First-principles data

Crystal, Symmetry, Theory, Result
triclinic Cu2Fe3Sb(PO4)6, #1, r2SCAN+U, Sb 5p electron count per atom (filled states) 1.1; VBM-referenced center of mass of the occupied Sb 5p partial DOS -7.23 eV; P 3p electron count per atom (filled states) 1.0; VBM-referenced center of mass of the occupied P 3p partial DOS -5.33 eV; O 2p electron count per atom (filled states) 5.1; VBM-referenced center of mass of the occupied O 2p partial DOS -3.13 eV
tetragonal magnesium cyanamide, #122, r2SCAN shifted to the HSE06 gap, refractive index n (λ → ∞) 1.72; high-frequency dielectric constant 2.95; refractive index n (λ = 589 nm) 1.75; Δn (long-wavelength limit) 0.420; refractive-index anisotropy at 589 nm 0.449; Abbe number 38
K2NiPt3O6, R-3m, r2SCAN+U, calculated band gap with SOC 0.00 eV
C7H5Cl2N3, P-1, r2SCAN+rVV10, calculated min. direct gap 3.47 eV